First-principles data

| crystal | functional | remark | segregation energy referenced to the identical defect in bulk NiAl (negative values favor segregation) [eV] |
|---|---|---|---|
| Σ3 (112)[1-10] symmetric tilt grain-boundary diffusion of the substitutional Si–vacancy pair, vacancy on Ni sites, in CsCl-type NiAl | DFT-r2SCAN | not checked against measurements; the defect's lowest form includes an antisite, and might come apart | -0.67 |